{"formula": "SrZn2Pd3", "sg": "P6/mmm, hexagonal", "xc": "optB88-vdW", "volume [Å3/atom]": 18.7}